DFT results

Ca2Co3Pt (space group R-3m); r²SCAN+SOC; density of states within about 0.2 eV of the Fermi level 0.677 states/eV per atom; largest spin moment on one atom 1.749 μB; largest orbital moment on one atom, in size 0.090 μB
Ta3Si2 (space group P4/mbm, no. 127); optB88-vdW; density of states within about 0.4 eV of the Fermi level 0.532 states/eV per atom